Simulation summary

DFT (PBEsol) run on ordered Si0.5Ge0.25Sn0.25 [P3m1, No. 156] finished: lattice constant a = 4.061 Å, lattice constant c = 6.723 Å, density = 4.281 g/cm³, mean distance to the nearest neighbour = 2.429 Å, shortest distance between two atoms other than H = 2.359 Å
DFT (PBE) run on MgZnO2 [Cm], N substituting for O (site 5 of 6), 16.7% N finished: lattice constant a = 11.88 Å, lattice constant b = 3.290 Å, lattice constant c = 7.870 Å, mean distance from the doped site to its 4 nearest neighbours = 2.033 Å, change in volume per atom = 1.680 %